Computed values

With r2SCAN meta-GGA, we obtain for Zn₄Au₄CdMgBa₂ in C2/m (lattice parameters set to Ba₂MgInAu₄Zn₄ values) a nearest-neighbor distance averaged over all atoms of 2.813 Å and a mean bond length between the Cd site and its 12 nearest neighbours of 2.974 Å.